Formula; Space group; Case; Theory; Result
barium rhodium germanide (BaRh3Ge2); P6/mmm, hexagonal; -; GGA-PBEsol; "polycrystalline shear modulus in the Voigt-Reuss-Hill approximation 75.43 GPa; E_Hill 192.2 GPa; elastic stiffness coefficient c11 220.9 GPa; elastic stiffness coefficient c12 67.04 GPa; elastic stiffness coefficient c13 112.3 GPa; elastic stiffness coefficient c33 276.4 GPa"
CoPdAu2In intermetallic; P3m1, trigonal; -1% uniaxial strain along [0001]; HISS; total magnetic moment per atom 0.00 μ_B/atom